Calculated properties

crystal, space group, case, theory, remark, result
CaF2-type PtAl2, -, "substitutional vanadium impurity at the platinum site, 1 in 8", SCAN, -, DOS within ~0.4 eV of E_F 0.410 states/eV per atom; spin polarisation near the Fermi level -2.10 %; total magnetic moment per cell 4.446 μB; maximum atom-resolved spin moment 2.899 μB
Ti6PtSn2, P-62m, -, rMS-RPBEl, -, DOS within ~0.4 eV of E_F 1.021 states/eV per atom
Hf2Ti3N4 (hafnium titanium nitride), "P-3m1, no. 164", "substitutional oxygen impurity at the nitrogen site (O(N)) (site 2 of 2), 1 in 16", GGA-PBEsol, -, DOS within ~0.4 eV of E_F 0.480 states/eV per atom
LaScCu4, Cmmm, -, HSE, -, DOS within ~0.4 eV of E_F 0.567 states/eV per atom
PVS4, "P-1, no. 2", "neutral interstitial sulfur (S(i)), 36-atom cell", rVV10, doubtful, DOS within ~0.4 eV of E_F 0.321 states/eV per atom; total magnetic moment per cell 0.020 μB; maximum atom-resolved spin moment 1.110 μB
LiVF4 (lithium vanadium fluoride), "Cmmm, no. 65", "neutral interstitial fluorine (F(i)), 24-atom cell", GGA-PBEsol, -, DOS within ~0.4 eV of E_F 0.374 states/eV per atom; spin polarisation near the Fermi level 100 %; total magnetic moment per cell 7 μB; maximum atom-resolved spin moment 1.322 μB
intermetallic SrMg2Pd, "Cmcm, no. 63", -, HSE, -, DOS within ~0.4 eV of E_F 0.468 states/eV per atom
SnW2MoS8, Pmm2, -, vdW-DF-cx, -, DOS within ~0.4 eV of E_F 0.216 states/eV per atom
ordered Hf2Se0.5S0.5, "P-6m2, no. 187", -, HSE, -, DOS within ~0.4 eV of E_F 0.372 states/eV per atom
SnSi2Ge3, "P2_1, no. 4", "neutral germanium vacancy (V(Ge)) (next to 3 Si and 1 Sn), 24-atom cell", r²SCAN, -, DOS within ~0.4 eV of E_F 0.188 states/eV per atom
intermetallic NbPd14Al, "P4/mmm, no. 123", -, SOGGA, -, DOS within ~0.4 eV of E_F 1.019 states/eV per atom
Ba4LaSn3O12 (barium lanthanum tin oxide), "Im-3m, no. 229", "substitutional germanium impurity at the tin site (Ge(Sn)), 1 in 6", HSE, -, DOS within ~0.4 eV of E_F 0.510 states/eV per atom
intermetallic MnRh4AuGa2, "P4/mmm, no. 123", "substitutional mercury impurity at the gallium site (Hg(Ga)) (next to 4 Au and 8 Rh), 1 in 8", GGA-PBEsol, -, DOS within ~0.4 eV of E_F 0.711 states/eV per atom; spin polarisation near the Fermi level 32.06 %; total magnetic moment per cell 10.32 μB; maximum atom-resolved spin moment 2.917 μB
Rb2LiCdF6 (rubidium lithium cadmium fluoride), "Fm-3m, no. 225", "substitutional sodium impurity at the lithium site (Na(Li)), 1 in 4", BEEF-vdW, -, DOS within ~0.4 eV of E_F 0.647 states/eV per atom
intermetallic Ca2RhIn8, "P4/mmm, no. 123", "neutral rhodium-on-indium antisite (Rh(In)) (site 3 of 3), 33-atom cell", HSE, -, DOS within ~0.4 eV of E_F 0.354 states/eV per atom
Hf2Ti3VN6 (hafnium titanium vanadium nitride), "Pm, no. 6", -, GGA-PBEsol, doubtful: it relaxed to a cell whose proportions differ from the given one's by over 8%, DOS within ~0.4 eV of E_F 0.476 states/eV per atom; spin polarisation near the Fermi level 12.98 %; maximum atom-resolved spin moment 0.745 μB